First-principles data

Within PBEsol, TaWB in P4/mbm is found to have a lowest q = 0 optical phonon frequency ν<sub>opt</sub> (minus sign if imaginary) of 82.50 cm^-1.